Computed values

Crystal	Space group	Case	Method	Theoretical VBM–CBM gap [eV]
LiLa2RuO6	P21/c	-1.5% biaxial strain in the (010) plane	HSE06@PBE	2.16
ordered In₀.₅GaAl₀.₅O₃	Cm, #8	(010) in-plane biaxial strain of +1.5%	PBEsol	1.72
SnSiO4	Cmmm	-	HSE06@PBE	4.18
SnZr₂HfO₈	C222, #21	with the lattice vectors of HfZr₂TiO₈	PBEsol	4.36